First-principles data

crystal  symmetry  method  density of electronic states g(E) within roughly 0.2 eV on either side of the Fermi level [states/eV per atom]  Fermi velocity averaged over the Fermi surface [10⁵ m/s]
AgLaMg2  F-43m, no. 216  DFT (LDA)  0.577  3.497